First-principles data

PBEsol run on rutile TiO2 supercell (8 formula units) containing 1 oxygen vacancy and 1 Mg substituting for Ti, lowest-energy configuration found, (110) film epitaxially strained to IrO2, space group Cm (remark: not checked against measurements; for one orientation of the dopants; the film keeps a shear from its dopants' order; its symmetry isn't settled) finished: imposed in-plane lattice strain via the basal cell edge (+ = tensile) = -2.97 %, εin-plane imposed through lattice constant c (tensile strain positive) = 6.09 %